First-principles data

r²SCAN+rVV10 gives the reaction RuO4 → RuO4* (with its Ru=O added across a bond of the surface's Si, which opens) on amorphous SiO2 surface with a Si-CH3 density of 4.1 nm⁻² (in-plane cell area 1.45 nm²) (remark: one patch of a glass that a learned potential made; the slab may have a lower form) a Ru–O separation at the saddle point for the bond that forms of 2.15 Å, an O–Si separation at the saddle point for the bond that forms of 1.76 Å, a dTS(O–Si) of the bond cleaved in the reaction of 2.25 Å and a lower bound on the imaginary frequency along the reaction coordinate at the transition state of 157 cm⁻¹.